r2SCAN+rVV10 gives AuGeAs [R3m] (no spin) a ΔEf of 0.01 eV atom⁻¹.